Calculated properties

formula; space group; functional; result; observed
YBr4O(ClO2); Pc; r2SCAN; "crystal density 3.74 g/cm3; ΔE vs. competing phases 254 meV/atom; E_coh 3.04 eV atom⁻¹"; -
TlSe; Fm-3m, cubic; PBEsol; "crystal density 8.98 g/cm3; Fermi-level density of states 0.51 per eV per atom"; TlSe (tetragonal, I4/mcm): density = 8.2 g/cm³
LiMnO2; I41/amd; r2SCAN+U; "crystal density 4.38 g/cm3; ΔE vs. competing phases 27 meV/atom; Fermi-level density of states 0.14 per eV per atom"; LiMnO2 (orthorhombic, Pmmn): density = 4.2 g/cm³
Pt2Be2Si; P3m1, trigonal; r2SCAN; "crystal density 11.02 g/cm3; ΔE vs. competing phases 44 meV/atom; E_coh 5.36 eV atom⁻¹; Fermi-level density of states 0.24 per eV per atom"; -
NaAuF2; R-3m, rhombohedral; r2SCAN; "crystal density 7.17 g/cm3; ΔE vs. competing phases 51 meV/atom; E_coh 3.45 eV atom⁻¹"; -
Re3Tc; P63/mmc; LDA; "crystal density 19.20 g/cm3; Fermi-level density of states 0.82 per eV per atom"; -
YAl2AsSe6; P1, triclinic; r2SCAN+rVV10; "crystal density 4.22 g/cm3; ΔE vs. competing phases 55 meV/atom; E_coh 4.14 eV atom⁻¹"; -
GaGeTe; R-3m; rev-vdW-DF2; "crystal density 5.28 g/cm3; Fermi-level density of states 0.01 per eV per atom"; density = 5.3 g/cm³ (rhombohedral, directly measured, below X-ray density)